First-principles data

## Sr2Au3CuGa4 in C222
N12 results
density of states within about 0.4 eV of the Fermi level: 0.462 states/eV per atom

## BaIr4Ge6 in I-42m, neutral missing iridium atom (v_Ir), 33-atom supercell
GGA-PBEsol results
density of states within about 0.4 eV of the Fermi level: 0.283 states/eV per atom

## Cu3BiTe4 in Fmm2
r²SCAN results
density of states within about 0.4 eV of the Fermi level: 0.524 states/eV per atom

## Zr3V2C5 in C2/m, neutral Zr vacancy (site 2 of 2), 30-atom cell
r2SCAN+D3(BJ)-ATM results
density of states within about 0.4 eV of the Fermi level: 0.273 states/eV per atom